Crystal	Symmetry	Case	Method	Remark	Ionization energy [eV]
orthorhombic mercury zinc telluride Hg2ZnTe3 (010) surface	Imm2	6.9 Å slab	PBE+D3	-	4.97
orthorhombic GeSnO4 (100) surface	Cmmm	9.8 Å slab	DFT (PBEsol)	-	7.77
Mg3SSeTe	Imm2	(100) surface, 10.7 Å film	hybrid DFT (HSE06)	-	6.05
monoclinic WMoS2Se2	Cm	isolated sheet, 3 layers thick	PBE+D3(BJ)	doubtful	5.05
monoclinic hafnium titanium oxide HfTiO4 (001) surface	C2/m	19.6 Å slab	DFT (PBE)	-	6.68
hexagonal MgZnNF (11-20) surface	P-6m2	7.0 Å slab	PBEsol+D3	-	4.59
monoclinic Bi3SbSeTe5 (010) surface	Cm	6.5 Å slab	PBE+D3	doubtful: the cell's symmetry or starting geometry may have kept it from a lower structure	4.80
4H-CdI2	P63mc	sheet, 1 layer	r2SCAN+D3(BJ)	-	6.64
hexagonal Lu2O3 (0001) surface	-	17.2 Å slab	HSE06@PBE	-	7.91
monoclinic GaAlO3 (100) surface	-	11.5 Å slab	PBE0@PBE	-	8.48
rhombohedral cadmium zinc sulfide Cd2Zn3S5 (11-20) surface	R3m	6.0 Å slab	rev-vdW-DF2	-	6.26
rock-salt CaSe (110) surface	Fm-3m	8.3 Å slab	DFT-LDA	-	4.53